DFT results

La8Ir3PTe3 (space group R-3m), Ir-193 Moessbauer spectrometry; r2SCAN+rVV10; Ir isomer shift δ (vs. Ir metal): 3.73 mm/s